Computed values

Task: estimate the PBE result for Rh3Sn (P63/mmc).
Answer: atomic volume 15.5 Å^3/atom

Q: What does r2SCAN give for BaSrZrO4 (Aem2)?
A: The atomic volume is 16.2 Å^3/atom.

Q: What does r²SCAN+U+rVV10 give for CrVMo2O6 (R3)?
A: The atomic volume is 10.9 Å^3/atom.

Q: What does r2SCAN give for LiCaRhCl6 (P-31c)?
A: The atomic volume is 22.4 Å^3/atom.